{"formula": "Sm3Pt7Sb4", "sg": "C2/m", "xc": "r²SCAN", "formation energy [eV/atom]": -0.97}
{"formula": "InS2Zr", "sg": "P-3m1, #164", "xc": "r²SCAN", "formation energy [eV/atom]": -1.31}
{"formula": "AgCuO4Sb", "sg": "Imma, #74", "xc": "r²SCAN", "formation energy [eV/atom]": -0.98}
{"formula": "Mn2NbRh3", "sg": "Cmmm, #65", "xc": "r²SCAN", "formation energy [eV/atom]": -0.51}
{"formula": "Al8V", "sg": "I4/mmm, #139", "xc": "r²SCAN", "formation energy [eV/atom]": -0.06}
{"formula": "Mg3S4Sc", "sg": "Cmmm, #65", "xc": "r²SCAN", "formation energy [eV/atom]": -1.70}
{"formula": "Ba2NiO6Pu", "sg": "Fm-3m, #225", "xc": "r2SCAN+U", "formation energy [eV/atom]": -2.70}
{"formula": "ErI6InTl2", "sg": "R3, #146", "xc": "r2SCAN+rVV10", "formation energy [eV/atom]": -0.99}
{"formula": "Br8Ca2PbSr", "sg": "P2/m, #10", "xc": "r2SCAN+rVV10", "formation energy [eV/atom]": -1.99}
{"formula": "Ge2Pd8Ti", "sg": "C2/m, #12", "xc": "r²SCAN", "formation energy [eV/atom]": -0.49}
{"formula": "Cs4Be3O5", "sg": "C2/c", "xc": "r²SCAN", "formation energy [eV/atom]": -2.13}
{"formula": "Ru4RhPt4", "sg": "I4/mmm", "xc": "r²SCAN", "formation energy [eV/atom]": -0.03}
{"formula": "CsRbSe", "sg": "Pnma, #62", "xc": "r2SCAN+rVV10", "formation energy [eV/atom]": -1.31}
{"formula": "Ge3HfO9Rb2", "sg": "P63/m, #176", "xc": "r²SCAN", "formation energy [eV/atom]": -2.33}
{"formula": "CuF5Rh", "sg": "C2/c, #15", "xc": "r2SCAN+rVV10", "formation energy [eV/atom]": -1.71}
{"formula": "Cl4Cu2RbTl", "sg": "I222, #23", "xc": "r2SCAN+rVV10", "formation energy [eV/atom]": -1.17}
{"formula": "Ca3InMg", "sg": "Cmcm, #63", "xc": "r²SCAN", "formation energy [eV/atom]": -0.30}
{"formula": "Ba2Ga2Si2Sr", "sg": "Immm, #71", "xc": "r²SCAN", "formation energy [eV/atom]": -0.56}
{"formula": "O6ScTaV", "sg": "P42nm, #102", "xc": "r2SCAN+U", "formation energy [eV/atom]": -3.16}
{"formula": "Ba12Pd6Sb", "sg": "Im-3", "xc": "r²SCAN", "formation energy [eV/atom]": -0.54}
{"formula": "As2Ca5O12Si", "sg": "P212121, #19", "xc": "r²SCAN", "formation energy [eV/atom]": -2.80}
{"formula": "Y3InN", "sg": "P63/mmc", "xc": "r²SCAN", "formation energy [eV/atom]": -1.10}
{"formula": "Ba2CuMoO6", "sg": "C2/m", "xc": "r²SCAN", "formation energy [eV/atom]": -2.37}
{"formula": "GaIn8Pd3", "sg": "Pm-3m, #221", "xc": "r²SCAN", "formation energy [eV/atom]": -0.38}
{"formula": "HfRh2Si2", "sg": "I4/mmm, #139", "xc": "r²SCAN", "formation energy [eV/atom]": -0.97}
{"formula": "As2RhRuSr", "sg": "I-4m2, #119", "xc": "r²SCAN", "formation energy [eV/atom]": -0.86}
{"formula": "InMg2Zn", "sg": "P4/mmm, #123", "xc": "r²SCAN", "formation energy [eV/atom]": -0.09}
{"formula": "NbSbZr", "sg": "Pnma, #62", "xc": "r²SCAN", "formation energy [eV/atom]": -0.62}
{"formula": "Hf4N3Sc2Sn3", "sg": "C2/c, #15", "xc": "r²SCAN", "formation energy [eV/atom]": -1.22}
{"formula": "Cu14ZnAl", "sg": "Amm2", "xc": "r²SCAN", "formation energy [eV/atom]": -0.05}
{"formula": "RhRu5", "sg": "Amm2, #38", "xc": "r²SCAN", "formation energy [eV/atom]": 0.00}
{"formula": "Ir2NiRh", "sg": "Pmm2, #25", "xc": "r²SCAN", "formation energy [eV/atom]": 0.00}